DFT results

With WC, we obtain for TiPtSiGe (Pmn2₁) a mean density of states in a window of roughly ±0.2 eV centred on E_F of 0.406 states/eV per atom.

Calculations on AlB2-type scandium diboride with SCAN yield a mean density of states in a window of roughly ±0.2 eV centred on E_F of 0.277 states/eV per atom and a Fermi-surface average of v_F of 6.296 10⁵ m/s.